{"compound": "BaAgBiS₃", "space_group": "P2₁/m", "method": "r²SCAN+rVV10", "gravimetric heat capacity at constant volume (298 K) [kJ/(kg K)]": 0.260}
{"compound": "SrTeO3·H2O", "space_group": "P21/c", "method": "r²SCAN+rVV10", "gravimetric heat capacity at constant volume (298 K) [kJ/(kg K)]": 0.466}
{"compound": "Ga₂SbP", "space_group": "I4̄2d", "method": "DFT-r2SCAN", "gravimetric heat capacity at constant volume (298 K) [kJ/(kg K)]": 0.312}
{"compound": "Nd₂Cu(SO₄)₂(TeO₃)₂", "space_group": "P1̄", "method": "DFT-r2SCAN", "gravimetric heat capacity at constant volume (298 K) [kJ/(kg K)]": 0.416}
{"compound": "Cu₆TaVS₈", "space_group": "P4̄m2", "method": "DFT-r2SCAN", "gravimetric heat capacity at constant volume (298 K) [kJ/(kg K)]": 0.410}
{"compound": "LiAg₃O₂", "space_group": "Ibam", "method": "DFT-r2SCAN", "gravimetric heat capacity at constant volume (298 K) [kJ/(kg K)]": 0.357}
{"compound": "In₂SiS₃", "space_group": "P1̄", "method": "r²SCAN+rVV10", "gravimetric heat capacity at constant volume (298 K) [kJ/(kg K)]": 0.378}
{"compound": "Ba2SiO2S2", "space_group": "P21/m", "method": "DFT-r2SCAN", "gravimetric heat capacity at constant volume (298 K) [kJ/(kg K)]": 0.363}
{"compound": "Pb3P4O13", "space_group": "P-1", "method": "DFT-r2SCAN", "gravimetric heat capacity at constant volume (298 K) [kJ/(kg K)]": 0.354}
{"compound": "yttrium trifluoride", "space_group": "Pm3̄m", "method": "DFT-r2SCAN", "gravimetric heat capacity at constant volume (298 K) [kJ/(kg K)]": 0.600}
{"compound": "BaYAgSe₃", "space_group": "Cmcm", "method": "r²SCAN+rVV10", "gravimetric heat capacity at constant volume (298 K) [kJ/(kg K)]": 0.254}
{"compound": "beta′-lithium nickel phosphate", "method": "r²SCAN+U", "gravimetric heat capacity at constant volume (298 K) [kJ/(kg K)]": 0.724}
{"compound": "Ca2MnO3", "space_group": "Immm", "method": "r²SCAN+U", "gravimetric heat capacity at constant volume (298 K) [kJ/(kg K)]": 0.690}
{"compound": "GaAlP₂", "space_group": "P4̄m2", "method": "DFT-r2SCAN", "gravimetric heat capacity at constant volume (298 K) [kJ/(kg K)]": 0.530}
{"compound": "BaCaAg₂P₂", "space_group": "P3̄m1", "method": "DFT-r2SCAN", "gravimetric heat capacity at constant volume (298 K) [kJ/(kg K)]": 0.313}
{"compound": "Ge₂V₂O₇", "space_group": "C2/c", "method": "r²SCAN+U", "gravimetric heat capacity at constant volume (298 K) [kJ/(kg K)]": 0.546}
{"compound": "Y₂NiCoO₆", "space_group": "P2₁/c", "method": "r²SCAN+U", "gravimetric heat capacity at constant volume (298 K) [kJ/(kg K)]": 0.494}
{"compound": "Tl₄SiS₄", "space_group": "Cc", "method": "r²SCAN+rVV10", "gravimetric heat capacity at constant volume (298 K) [kJ/(kg K)]": 0.213}
{"compound": "CrTiVSe₄", "space_group": "Cm", "method": "DFT-r2SCAN", "gravimetric heat capacity at constant volume (298 K) [kJ/(kg K)]": 0.350}
{"compound": "CeVO₄Cl", "space_group": "C2/m", "method": "DFT-r2SCAN", "gravimetric heat capacity at constant volume (298 K) [kJ/(kg K)]": 0.479}
{"compound": "KPrTe₂", "space_group": "R3̄m", "method": "r²SCAN+rVV10", "gravimetric heat capacity at constant volume (298 K) [kJ/(kg K)]": 0.225}
{"compound": "Sr₆BiAl(BO₃)₆", "space_group": "R3̄", "method": "DFT-r2SCAN", "gravimetric heat capacity at constant volume (298 K) [kJ/(kg K)]": 0.485}
{"compound": "Ag₂FeGeSe₄", "space_group": "Pmn2₁", "method": "DFT-r2SCAN", "gravimetric heat capacity at constant volume (298 K) [kJ/(kg K)]": 0.289}
{"compound": "Ca₅MgS₆", "space_group": "C2/m", "method": "DFT-r2SCAN", "gravimetric heat capacity at constant volume (298 K) [kJ/(kg K)]": 0.659}
{"compound": "InCrF₄", "space_group": "C2/m", "method": "r²SCAN+U+rVV10", "gravimetric heat capacity at constant volume (298 K) [kJ/(kg K)]": 0.516}
{"compound": "matlockite-type strontium fluoride chloride", "space_group": "P4/nmm", "method": "DFT-r2SCAN", "gravimetric heat capacity at constant volume (298 K) [kJ/(kg K)]": 0.490}
{"compound": "phosphorus pentabromide", "space_group": "Pbcm", "method": "r²SCAN+rVV10", "gravimetric heat capacity at constant volume (298 K) [kJ/(kg K)]": 0.323}
{"compound": "perovskite zinc metagermanate", "space_group": "Pnma", "method": "DFT-r2SCAN", "gravimetric heat capacity at constant volume (298 K) [kJ/(kg K)]": 0.501}
{"compound": "RbGaH₂AsO₄F₃", "space_group": "C2/c", "method": "DFT-r2SCAN", "gravimetric heat capacity at constant volume (298 K) [kJ/(kg K)]": 0.585}
{"compound": "LiMnAs", "space_group": "P4/nmm", "method": "DFT-r2SCAN", "gravimetric heat capacity at constant volume (298 K) [kJ/(kg K)]": 0.497}
{"compound": "La₂TiS₅", "space_group": "Pnma", "method": "DFT-r2SCAN", "gravimetric heat capacity at constant volume (298 K) [kJ/(kg K)]": 0.376}
{"compound": "BaZn₃(BO₃)₂F₂", "space_group": "P3̄", "method": "DFT-r2SCAN", "gravimetric heat capacity at constant volume (298 K) [kJ/(kg K)]": 0.511}